Task: estimate the rev-vdW-DF2 result for an ordered monolayer of the phosphonic acid C8H19O3P (R-PO(OH)2 → RPO3H* + H*, R = octyl, H* on a surface anion) on bare tetragonal SrTiO3(001), SrO-ended (1-molecule cell, 3.3 molecules/nm²) (remark: this kind of calculation missed its lab check; such tilts were far too large).
Answer: tilt of the tails from the surface normal 56 degrees

Task: estimate the binary-encounter-Bethe (BEB) theory on G0W0 levels//ωB97X-D3(BJ) result for gaseous SnMe2F2 (name: difluorodimethyltin) (remark: not checked against measurements).
Answer: total electron-impact ionization cross section at 12 eV 0.0603 Å², total electron-impact ionization cross section at 15 eV 0.592 Å², total electron-impact ionization cross section at 20 eV 3.10 Å², total electron-impact ionization cross section at 30 eV 6.99 Å², total electron-impact ionization cross section at 50 eV 10.5 Å² and total electron-impact ionization cross section at 70 eV 11.5 Å²

Q: What does HSE06 on r2SCAN+rVV10 geometries give for antipolar orthorhombic Pbca ZrO2 with a scandium cation fraction of 12.5% and a compensating oxygen-vacancy concentration of 3.12% of O sites (coherent with the (001) plane of the polar phase at 0% biaxial strain, in its own most stable orientation, one SQS supercell (Zr28Sc4O62)) (remark: not checked against measurements)?
A: The highest filled level relative to the polar Pca21 film's (aligned at the anions) is -0.10 eV and the lowest empty level relative to the polar Pca21 film's (aligned at the anions) is -0.06 eV.

Task: estimate the HSE06 on r2SCAN geometries result for an In atom (bonded to 5 O; to 4 O without the defect; 2.59 Å from the defect) at an O vacancy holding two H (charge +2; as one H on metal and a hydroxyl; the missing O was bonded to 2 In and 2 Zn; nearest metals Zn at 2.2 Å, In at 2.2 Å, Zn at 2.3 Å, In at 2.6 Å and In at 2.9 Å) in indium zinc oxide (amorphous, 2 In per 1 Zn) (remark: such values missed their lab check, which had only other elements; a learned potential made the glass; includes a lasting rearrangement of the glass).
Answer: quadrupole coupling C_Q of ¹¹⁵In -301 MHz

Task: estimate the HSE06-D3(BJ)//r2SCAN+rVV10 result for the ligand transfer F* + SiCl3(CH3) → Cl* + SiFCl2(CH3), which hands Cl to a top Hf atom (originally bonded to 6 F) on HfF4(100) (1.52 nm² cell) (remark: r2SCAN+rVV10 missed its lab check on barriers).
Answer: activation barrier (from the adsorbed state) 0.85 eV, transition-state energy (relative to the separated reactants) 0.13 eV and reverse barrier (from the adsorbed products) 0.91 eV

Task: estimate the r2SCAN result for an O atom (bonded to 4 Zn; 3.17 Å from the defect) at an O vacancy (charge +2; the missing O was bonded to 1 Ga and 3 Zn; nearest metals Zn at 2.1 Å, Zn at 2.3 Å, Zn at 2.5 Å, Ga at 3.1 Å and Zn at 3.3 Å) in gallium zinc oxide (amorphous, 1 Ga per 2 Zn) (remark: not checked against measurements; a learned potential made the glass; includes a lasting rearrangement of the glass; without the cell's charged background, about 0.2 eV higher per unit of positive charge; with the core hole its sign may differ).
Answer: initial-state O 1s binding-energy shift (relative to its element's mean in the defect-free film) -0.07 eV and initial-state O 1s binding-energy shift (relative to the same atom without the defect) 0.53 eV

Q: What does r2SCAN-D4//ωB97X-D3(BJ) give for the gas-phase dissociative ionization e⁻ + Ti(NMe2)3(SMe) → Ti(NMe2)3⁺ + SMe + 2 e⁻ (remark: not checked against measurements)?
A: The thermochemical threshold energy at 0 K is 8.86 eV.

Q: What does transition-state theory with Eckart tunneling on ωB97M-V//ωB97X-D3(BJ) give for the gas-phase proton-transfer reaction W(OH)3Cl2 + H2O → W(OH)4Cl + HCl (remark: this method missed its lab check on rates; a structure keeps a stray imaginary mode; strong spin-orbit coupling is left out)?
A: The log10 of the reaction probability per collision (100 °C, high-pressure limit) is -6.3, the log10 of the reaction probability per collision (200 °C, high-pressure limit) is -5.9, the log10 of the reaction probability per collision (300 °C, high-pressure limit) is -5.6 and the log10 of the reaction probability per collision (400 °C, high-pressure limit) is -5.4.

Q: What does r2SCAN+rVV10 give for the band of the rock of CH3 bonded to Si (mixed with the antisymmetric Si-C stretch of CH3 bonded to Si; the 3rd highest in wavenumber of 3 such; 3 modes per cell) at the reacting site after the step SiMe3(NMe2) → SiMe3* + NMe2* on Ru(0001), with a quarter layer of O in hcp hollows (2×2) (1.0 nm² cell) (remark: not checked against measurements; the product may have lower forms)?
A: The infrared intensity (per cell, field normal to the surface) is 0.0 km/mol.

Q: What does PBEsol ΔSCF on r2SCAN geometries give for the Al–Al complex (Al_{Si}–Al_{Si}) in HfSiO4 [I41/amd] (charge 0, atom: O with 1 O at 1.49 Å, 1 Al at 1.85 Å and 1 Hf at 2.12 Å, 1.9 Å from the defect) (remark: such values missed their lab check; less sure, as charge may have moved towards the hole)?
A: The core-level O 1s binding-energy shift (relative to the perfect crystal) is 2.17 eV.

Q: What does r2SCAN+rVV10 give for the (1-102) surface of α-Al2O3 with 6.6 HBr per nm² adsorbed on the clean surface (surface unit cell of 1.22 nm²) (remark: a rebuilt layer, which a real surface needn't reach)?
A: The mean Bader charge before the modification (surface Al bonded to 1 Br of the added atoms) is 2.58 e, the mean Bader charge after the modification (surface Al bonded to 1 Br of the added atoms) is 2.57 e, the mean length of the intact back bonds to O before the modification (surface Al bonded to 1 Br of the added atoms) is 1.869 Å and the mean length of the intact back bonds to O after the modification (surface Al bonded to 1 Br of the added atoms) is 1.936 Å.

Q: What does LAK with a full core hole on r2SCAN geometries give for an O atom (neighbours Ga at 1.84 Å (which has 4 O), Ga at 1.86 Å (4 O), In at 2.13 Å (5 O); 2.41 Å from the defect) at an O vacancy (charge +2; the missing O was bonded to 2 In and 1 Ga; nearest metals Ga at 2.1 Å, In at 2.2 Å, In at 2.3 Å, In at 3.1 Å and Zn at 3.4 Å) in a-In–Ga–Zn–O with cation ratio In:Ga:Zn = 3:1:1 (1 eV line broadening, absolute energy scale set by the measured peak of ZnO) (remark: such values missed their lab check; a learned potential made the glass)?
A: The onset of the O K-edge absorption (where the cross-section reaches 0.25 Mb) is 532.48 eV, the centroid of the O K-edge absorption (over 528 to 548 eV) is 538.49 eV, the peak energy of the O K-edge absorption (1st of 2 peaks) is 535.2 eV and the peak energy of the O K-edge absorption (2nd of 2 peaks) is 539.0 eV.